Computed values

Compound; System; Functional; Remark; Energy relative to 0.833 rutile TiO2 + 0.083 corundum Al2O3 [meV per formula unit]
Al-doped rutile TiO2 with 2 Al replacing Ti and 1 O vacancy per 12 formula units; most favorable arrangement found, no external stress; LDA; not checked against measurements; 154.9